DFT results

zirconium carbide (Fm-3m), under uniaxial tension along [111], all other stress components relaxed by r²SCAN => initial modulus of elasticity 397 GPa